Calculated properties

r2SCAN gives triclinic V2PuPaO8 (space group P1) a net spin moment of 0.58 μB per atom.
r2SCAN predicts that tetragonal FeYLa2Ca (space group P4/mmm) has a net spin moment of 0.00 μB per atom.
r2SCAN+rVV10 gives rhombohedral PuPa3K3Se8 (space group R-3m) a net spin moment of 0.00 μB per atom.
r2SCAN gives tetragonal SnV7 (space group I4/mmm) a net spin moment of 0.09 μB per atom.
r2SCAN predicts that cubic Laves phase Ir2U has a net spin moment of 0.69 μB per atom.
r2SCAN gives Fe2Si3 (space group P-4c2) a net spin moment of 0.00 μB per atom.
r2SCAN predicts that tetragonal CuRh6Mn (space group P4/mmm) has a net spin moment of 0.00 μB per atom.
r2SCAN+U predicts that ZnFeSn2O6 (space group P1) has a net spin moment of 0.00 μB per atom.
r2SCAN+U gives triclinic Co7CuCa2Sr6O24 (space group P1) a net spin moment of 0.47 μB per atom.
r2SCAN predicts that Mn4Pd5Au (space group C2/m) has a net spin moment of 0.00 μB per atom.
r2SCAN+U predicts that monoclinic CsCrAs2O8 (space group C2/m) has a net spin moment of 0.08 μB per atom.
r2SCAN gives tetragonal Ru2NiZr3 (space group P4/mmm) a net spin moment of 0.00 μB per atom.